First-principles data

Calculations on a sheet of VSe2 (+1% biaxial strain in its plane) with SevenNet-0 (machine-learned potential) yield a lowest Γ-point phonon frequency excluding acoustic modes (imaginary reported as negative) of 110.1 1/cm.
With SCAN, we obtain for Ge5C3 (P-43m) a lowest Γ-point phonon frequency excluding acoustic modes (imaginary reported as negative) of 142.9 1/cm.